Task: estimate the LAK result for Mn8B3C in P422 (remark: doubtful: it includes the strain energy of another functional's geometry).
Answer: Mn2B–Mn2C mixing energy (I4/mcm endmembers as reference) 112.3 meV/atom